{"compound": "δ-Ni2Al3", "system": "averaged over orientations, single crystal with fully diffuse surfaces", "method": "r2SCAN + a Boltzmann size-effect model", "remark": "not checked against measurements; its bulk resistivity comes from a calculation that missed its lab check", "electrical resistivity as a 5 nm thin film at 295 K [micro-ohm cm]": 18.2, "electrical resistivity as a 10 nm thin film at 295 K [micro-ohm cm]": 12.2, "electrical resistivity as a 20 nm thin film at 295 K [micro-ohm cm]": 8.83, "electrical resistivity as a 50 nm thin film at 295 K [micro-ohm cm]": 6.55}
{"compound": "otherwise H-covered Si(001)-(2×1) with SB steps (rebonded)", "system": "reaction CH3* + H* → CH4(g) (recombinative desorption) at the two atoms of the upper terrace's last dimer (Ge-CH3 and Ge-H), 4.73 nm² cell", "method": "transition-state theory on HSE06-D3(BJ)//r2SCAN+rVV10 with a CCSD(T) cluster correction", "remark": "r2SCAN+rVV10 missed its lab check on barriers", "log k (base 10, s⁻¹), 400 °C": -5.7, "log k (base 10, s⁻¹), 600 °C": -1.3, "log k (base 10, s⁻¹), 800 °C": 1.5, "log k (base 10, s⁻¹), 1000 °C": 3.4}